Au3As (Pm-3m)
functional: WC
E$_{form}$: 0.51 eV atom⁻¹

tetragonal Ca$_{2}$CuO$_{4}$ (I4/mmm)
functional: HSE06 hybrid DFT
E$_{form}$: -1.68 eV atom⁻¹

cubic ScNbCo$_{4}$ (F$\bar{4}$3m)
functional: PET-OMat-S (machine-learned potential)
E$_{form}$: -0.23 eV atom⁻¹

cubic MgZrCu$_{4}$ (F$\bar{4}$3m)
functional: MS-PBEl
E$_{form}$: -0.19 eV atom⁻¹

tetragonal Zr$_{3}$HfZn$_{4}$ (P4/mmm)
functional: WC
E$_{form}$: -0.28 eV atom⁻¹

orthorhombic Pt$_{5}$Pd (Cmmm)
functional: r2SCAN meta-GGA
E$_{form}$: -0.02 eV atom⁻¹

hexagonal ScPt$_{2}$In (P6$_{3}$/mmc)
functional: r2SCAN+D3(BJ)-ATM
E$_{form}$: -1.00 eV atom⁻¹

tetragonal MnFeGa (I4mm)
functional: PET-OMat-S (machine-learned potential)
E$_{form}$: -0.05 eV atom⁻¹